Compound & Symmetry & Case & experiment & Functional & Remark & Result \\
\hline
alpha-AlF$_3$ & - & Na interstitial defect & - & DD-RSH-CAM & a lower state may be missing; this method missed its lab check on levels & ZPL for capture of a valence-band hole (initial charge state 0) 14.87 eV; d$_{FC}$ (hole capture, initial charge state 0) 3.90 eV; average phonon energy for hole capture in charge state 0 53 meV; Huang–Rhys factor S (lower bound, hole capture, q = 0) 73.9; classical NMP hole-capture barrier (initial charge state 0) 7.72 eV; peak emission energy E$_{em}$ for hole capture at charge 0 (if radiative) 10.97 eV \\
reaction CoCp(CO)2(g) + 2 Al(CH3)2Cl(g) + 3 H2(g) → CoAl(s) + Al(CH3)Cl2(g) + CH3CHCH2(g) + C2H4(g) + 2 CO(g) + 2 CH3(g) + CH4(g) & - & - & - & ωB97M(2) with measured sublimation enthalpies and rev-vdW-DF2's formation energy of the solid & the same calculation in ωB97M-V missed its lab check & ΔH_298K for the reaction 4.21 eV \\
nitrided SiO2 on Si(001) & - & Si dangling bond (backed by three Si, a model of the Pb1 centre) near the interface, 0.6 Å into the Si from interface 2 & - & TASK & one site in one model; the same calculation in HSE06 failed its lab check & effective Hubbard correlation energy U of the defect at charge 0 1.12 eV \\
the gas-phase reaction SeI2 → SeI + I & - & - & - & CCSD(T)//PBE0-D3(BJ) & spin-orbit coupling is treated only roughly & ΔH$_{diss}$(298 K) of the bond 143.3 kJ/mol \\
bare W(110) slab & - & MoCl5 adsorbed on a full inhibitor layer of N,N-dimethylaniline (bound by PhNMe2 → C8H10N* + ½ H2; 2.0 per nm²), cell footprint 1.48 nm² & - & transition-state theory on rev-vdW-DF2//r2SCAN+rVV10 & not checked against measurements; the adsorbed precursor is ionized, so this holds only at about one per cell; with estimated vibrations & E$_a$(molecular desorption, 400 °C) in the Arrhenius rate law 2.08 eV; log10 k$_{des}$ (k$_{des}$ in s⁻¹) for desorption of the intact molecule at 250 °C -3.2; log10 k$_{des}$ (k$_{des}$ in s⁻¹) for desorption of the intact molecule at 400 °C 1.3; log10 k$_{des}$ (k$_{des}$ in s⁻¹) for desorption of the intact molecule at 550 °C 4.1 \\
TiN (2 2 1) surface & Fm-3m & unreconstructed stepped surface with N-terminated (111) terraces, edge termination favoured by PBEsol at midpoint chemical potentials, minimum coordination number 3 (on N), N-deficient by 0.67 atoms per period vs. bulk and terraces & TiN (Fm-3m): work function 4.7 eV & r2SCAN+rVV10 on rescaled PBEsol geometries & not checked against measurements & workfunction 4.9 eV \\
unmodified gold (111) & - & ordered monolayer of the thiol C18H38S (R-SH → RS* + ½ H2, R = octadecyl) & - & optB88-vdW on rev-vdW-DF2 geometries & this kind of calculation missed its lab check; without the metal adatoms that real thiolates bind; without the herringbone reconstruction & grafting density σ with minimum energy per molecule (σ = 3.92, 4.58 or 5.49) 4.58 molecules/nm² \\
polar orthorhombic (Pca21) Hf$_{0.5}$Zr$_{0.5}$O$_2$ with La on 12.5% of the cation sites and compensating vacancies on 3.12% of the O sites & - & (111) epitaxial film, +2% biaxial strain, alloy modeled by one Hf$_{14}$Zr$_{14}$La$_4$O$_{62}$ SQS & - & r2SCAN+rVV10 & the polar phase is strongly distorted & ECN(O) 3.2; mean bond length of oxygen atoms 2.153 Å \\